DFT results

- Ge3P4 [Fd-3m]: rev-vdW-DF2 E_form 0.24 eV atom⁻¹
- SnV2 [I4/mmm, tetragonal], under 9 GPa: MACE-MPA-0 (machine-learned potential) (remark: without LO-TO splitting) highest optical phonon frequency at Γ 265 cm⁻¹
- TaNb3B2C2 [Cm]: PET-OMat-S (machine-learned potential) maximum phonon frequency at Γ (simulation cell) 616.3 cm⁻¹
- ZrNbMoCu [F-43m], on the lattice of ZrNbMoIr: r2SCAN room-temperature resistivity 29.8 μΩ·cm
- GaZn2Sc3 [P-3m1, trigonal], (0001) plane strained biaxially by -0.8%: PET-OMat-S (machine-learned potential) cell volume per atom 18.6 Å3/atom
- zinc titanium nitride (ZnTiN2) [I-42d, tetragonal]: PBEsol calculated band gap Eg 1.63 eV
- In7P2AsSb4 [R3m]: PBEsol Hill shear modulus 21.96 GPa, Hill-averaged Young's modulus 57.28 GPa, C11 80.71 GPa, C12 35.57 GPa, C13 28.55 GPa, C33 92.27 GPa
- CaCs2H2F2 [I4/mmm, tetragonal], under 4 GPa: PBEsol low-frequency dielectric constant 7.7